With r²SCAN, we obtain for monoclinic V5PS3 (#8) a r.m.s. velocity on the Fermi surface of 1.89 10⁵ m/s, a plasma frequency along the a axis of 1.65 eV, a plasma frequency along the b axis of 2.18 eV and a plasma frequency for light polarized along c of 1.54 eV.